Calculated properties

HSE06 on r2SCAN geometries run on BP (F-43m) with Si on 6.25% of the P sites (2.7×10²¹ cm⁻³), periodic array of neutral dopants, at the undoped r2SCAN lattice, no spin-orbit coupling (remark: not checked against measurements) finished: change in VBM energy due to doping, with the host atom cores as reference = 0.367 eV, Bloch character retained by the valence band edge = 93 %, Si contribution to the valence band maximum = 5.5 %, dopant-induced CB edge shift (host-core reference) = 0.137 eV, conduction-band-edge spectral weight after doping = 99 %, percentage contribution of silicon to the conduction band minimum (CBM) = 2.3 %
HSE06 at r2SCAN's lattice run on hexagonal GaN, complex of substitutional iron on the gallium site and beryllium at an interstitial site (Fe_Ga–Be_i), charge 0, Cs symmetry, local vibrational mode: the 2nd highest of 4 found about its light atoms (remark: may lie within the host's longitudinal optical band) finished: harmonic frequency = 779 cm⁻¹
a mean-field microkinetic model on RPBE//rev-vdW-DF2 (worse than guessing on published processes) run on N2H4-based thermal ALD of iridium on Ir(100) from the acetylacetonate precursor Ir(C2H4)2(acac), doses: 10 Pa for 2 s then 100 Pa for 10 s, with 5 s purges, acac: acetylacetonate (remark: this model missed its lab check; the precursor already loosens a ligand as it lands; the model has no sink for the precursor's carbon, so any that stays limits growth; saturation is unsure, as dense layers rebuild the surface) finished: lower limit of the ALD temperature window (scanned from 50 to 400 °C) = 325 °C
r²SCAN run on amorphous ternary oxide containing indium and gallium in a mole ratio of 1 to 5, Ga atom (bonded to 4 O; 3.83 Å from the defect) at interstitial H (charge -1; as a hydroxyl; nearest metals Ga at 2.4 Å, In at 2.6 Å, Ga at 2.7 Å, Ga at 2.9 Å and Ga at 2.9 Å) (remark: such values missed their lab check; a learned potential made the glass; metals trap two of the electrons, and in HSE06 such forms are almost never as stable as charge +1) finished: C_Q(⁷¹Ga) = 11.9 MHz, EFG tensor asymmetry = 0.17
r2SCAN on r2SCAN+rVV10 geometries run on M-phase (P21/c) ZrO2 (001) film with 6 layers of metal ions and vacuum on both sides, 2×1 lateral cell (54 Å²), no adsorbates, 1 substitutional Ti at Zr sites, dopants in cation layer 1 from the surface (remark: the same calculation in r2SCAN+rVV10 missed its lab check) finished: dopant segregation energy from the center of the film (negative when segregation is favored) = -0.844 eV per Ti
DD-RSH-CAM + a hydrogenic model with r2SCAN's band mass run on Aurivillius-phase SrBi2Ta2O9 (space group Cmc2_1), lithium at an interstitial site (Li_i) (remark: a lower state may be missing; this method missed its lab check) finished: donor level (+1/0) above Ev = 4.43 eV, donor level (+1/0) below Ec = 0.00 eV
DD-PBE0 on HSE06 geometries run on corundum (Al2O3), complex of substitutional nitrogen on the oxygen site and substitutional silicon on the aluminum site (NO–SiAl), charge -1, spin 1/2, about C1 symmetry, nucleus: O with 1 Si at 1.76 Å and 3 Al at 1.88 to 2.07 Å, 1.76 Å from the atom with the most spin, mean of 2 alike (remark: this charge is never the stable one; the sign means little, as η is near 1) finished: nuclear quadrupole coupling constant of ¹⁷O = 2.66 MHz
r²SCAN run on amorphous In-Ga-Zn oxide (In:Ga:Zn = 2:1:2), O atom (bonded to 3 In and 1 Zn; 3.76 Å from the defect) at interstitial H (charge -1; as a hydroxyl; nearest metals In at 2.6 Å, In at 2.7 Å, Ga at 2.7 Å, In at 2.8 Å and In at 3.0 Å) (remark: such values missed their lab check; a learned potential made the glass; it may ionize in a larger cell; metals trap two of the electrons, and in HSE06 such forms are almost never as stable as charge +1; includes a lasting rearrangement of the glass) finished: NQCC C_Q for ¹⁷O = -3.09 MHz, EFG tensor asymmetry = 0.68
LAK on r2SCAN geometries run on amorphous In-Zn oxide (In:Zn = 1:2), In atom (bonded to 6 O; 3.76 Å from the defect) at an O vacancy holding two H (charge +2; as one H on metal and a hydroxyl; the missing O was bonded to 1 In and 3 Zn; nearest metals Zn at 1.9 Å, Zn at 2.0 Å, In at 2.2 Å, Zn at 2.2 Å and Zn at 2.8 Å) (remark: such values missed their lab check, which had only other elements; a learned potential made the glass; the sign means little, as η is near 1) finished: QCC C_Q for In-115 = -147 MHz
r2SCAN on r2SCAN+rVV10 geometries run on amorphous silicon oxycarbide with 9% C and no H (modelled as Si42C10O64), reaction Si-O + CH3OH → Si-OCH3 + H-O of one molecule with one Si-O bond, at one 1.68 Å bond picked for a low product, with the attacked Si bonded to 3 O and 1 C, and the leaving O to 2 Si at an angle of 125° to the bond (remark: barely checked against measurements; the glass is a bond-switching model; probably about 0.2 eV too low, to judge by coupled cluster on molecules) finished: E(TS) − E(free molecule) − E(empty glass) = -0.01 eV, activation energy relative to the molecule's lowest-energy state next to the bond = 0.25 eV
DD-RSH-CAM run on ordered Hf0.5Zr0.5O2 (space group P2_1), substitutional sulfur on the oxygen site (SO), ordered alloy, Wyckoff position 2a, neighbors: 2 Zr + 1 Hf + 1 O, mean distance 2.21 Å (remark: a further charge may be stable; a charge may not be stable) finished: max. stable charge state q = 6 e
r2SCAN+rVV10 run on zincblende Al0.67Sc0.33N with 4.17% of the anion sites occupied by P, zero external stress, random alloy modelled by one Al32Sc16P2N46 SQS (remark: not checked against measurements) finished: total energy relative to the wurtzite structure = 103.2 meV per formula unit